DFT-r2SCAN run on cubic LuCuZnIn in F-43m, #216 finished: density = 9.73 g/cm³, energy above competing phases = 82 meV/atom, cohesive energy = 3.35 eV/atom, states at Fermi level = 0.25 per eV per atom
optB86b-vdW run on monoclinic InBO2 in P21, #4 finished: density = 4.03 g/cm³, energy above competing phases = 93 meV/atom
DFT-r2SCAN run on tetragonal Ta2CuH3 in P4/nmm, #129 finished: formation energy = -0.05 eV/atom
r2SCAN+rVV10 run on HgIn2S4 in Fd-3m finished: density = 5.74 g/cm³, energy above competing phases = -32 meV/atom, cohesive energy = 3.27 eV/atom [experiment: density 5.79 g/cm³ (spinel, directly measured density)]
DFT-r2SCAN run on Ni3In2Se2 shandite finished: density = 7.80 g/cm³, energy above competing phases = 27 meV/atom, cohesive energy = 3.76 eV/atom, states at Fermi level = 0.53 per eV per atom
DFT-r2SCAN run on rhombohedral Cs3(PF6)2I in R-3c, #167 finished: volume = 21.8 Å³/atom
DFT-r2SCAN run on YP2O6F in Cmcm finished: volume = 13.1 Å³/atom
r2SCAN+rVV10 run on hexagonal NaCdP in P63mc, #186 finished: volume = 20.1 Å³/atom
r2SCAN+rVV10 run on orthorhombic CuVO3 in Fmmm, #69 finished: magnetic moment = 0.00 μB/atom
r2SCAN, of the electrons alone, at long wavelengths run on monoclinic CsGaO2 in Cm, #8 finished: refractive index = 1.675, birefringence = 0.035
DFT-HSE06 run on trigonal Na2CuBN2 in P-3m1, #164 finished: calculated least direct gap = 2.48 eV, density = 2.48 g/cm³
r2SCAN, for the best-conducting or the mean polarisation run on rhombohedral K2Mg8Cd9 in R-3m, #166 finished: energy of the lowest plasmon for the best-conducting or the mean polarisation = 8.68 eV